DFT results

We ran PET-MAD-S 1.6 (machine-learned potential) on ZrMoCSi [R3m] (remark: without LO-TO splitting) and found that its maximum zone-center phonon frequency (no LO-TO splitting) is 623 cm⁻¹. When La2YLuO6 [P3m1] (+0.5% uniaxial strain along [0001]) is calculated with HSE06@PBE, the theoretical minimum vertical band gap is 6.095 eV. When rock-salt zinc monosulfide is calculated with GGA-PBE (remark: doubtful), the electronic DOS in a window of about ±0.2 eV centered on the Fermi energy is 0.112 states/eV per atom. We ran GGA-PBEsol on KSrCO3F [P-6m2] (+1.5% uniaxial strain along [0001], other dimensions held) (remark: without LO-TO splitting) and found that its maximum zone-center phonon frequency (no LO-TO splitting) is 1428 cm⁻¹. We ran PBE+D4 on GaInS2 [P-6m2] (remark: without LO-TO splitting) and found that its maximum zone-center phonon frequency (no LO-TO splitting) is 329 cm⁻¹. When Na6AsPS4Se4 [P1] (+0.5% biaxial strain parallel to (001)) is calculated with HSE06@PBE, the theoretical minimum vertical band gap is 1.980 eV. When As2S3 [C2/m] (on the lattice of As2Se3) is calculated with GW (G₀W₀@PBE), the theoretical bandgap energy is 1.17 eV. Measurements on unstrained As2S3 (phase not stated) find a band gap of 2.5 eV (single crystal, indirect, optical absorption). We ran GGA-PBE on tetragonal Ruddlesden-Popper Sr3Hf2O7 [I4/mmm] (+0.8% biaxial strain in the (001) plane) and found that its effective mass of electrons is 0.52 m₀.